Crystal; Space group; System; Theory; Calculated lowest direct band-gap energy E_dir [eV]; E_strained − E_unstrained [meV/atom]; Average of the two in-plane principal stresses (tension taken as positive) [GPa]
ordered Hg0.5Mg0.5Se0.75Te0.25; P-4m2; +0.8% biaxial strain in the (100) plane; HSE06; 0.916; 0.862; 0.591